crystal  space group  theory  density of states within about 0.4 eV of the Fermi level [states/eV per atom]
Pd5Ge  C2/m  DFT-PBEsol  0.745